DFT results

[DFT-PBEsol] a 5-atom Rh cluster on bare TiN(111), ending in Ti, lowest flat-lying form (remark: includes a change of the slab's own moment; the slab's magnetism may be an artefact): shortest Rh-Rh distance within the cluster = 2.90 Å, shortest distance to a surface Ti atom = 2.34 Å, net Bader charge on the cluster = -4.65 e, net Hirshfeld spin moment on the cluster = 0.0 μB, adhesion energy against the free cluster frozen in this shape (positive if bound) = 28.88 eV